- C (space group P63/mmc), graphitic structure, in tension along [10-10], other stresses relaxed: r²SCAN+rVV10 gap between the layers (at 12.5% tensile strain) 3.366 Å, gap between the layers (at 15% tensile strain) 3.368 Å, gap between the layers (at 17.5% tensile strain) 3.372 Å, gap between the layers (at 20% tensile strain) 3.359 Å, gap between the layers (at 22.5% tensile strain) 3.356 Å, gap between the layers (at 25% tensile strain) 3.342 Å